Computed values

When the reaction Al-O-H* + AlMe3 → Al-O-AlMe2* + CH4 (next cycle's ligand exchange; following O-H* + AlMe3 → O-AlMe2* + CH4 and then O-AlMe2* + H2O → O-AlMe(OH)* + CH4 and then O-AlMe(OH)* + H2O → O-Al(OH)2* + CH4; the grafted Al is bonded to one O and one OH of the surface) on α-cristobalite SiO2(101) at a hydroxyl coverage of 4.9 nm⁻² (one OH per silanol Si) (in-plane supercell area of 1.63 nm²) is calculated with r2SCAN+rVV10 (remark: the reference surface relaxed to a lower form; the starting fragment isn't quite the equation's), the highest occupied orbital energy E_HOMO of the unreacted slab (vacuum level at zero) is -7.58 eV, the lowest unoccupied orbital energy of the unreacted slab on the vacuum scale is -1.37 eV and the μz(TS) − μz(initial surface) per cell with z pointing out of the surface is -0.10 e Å.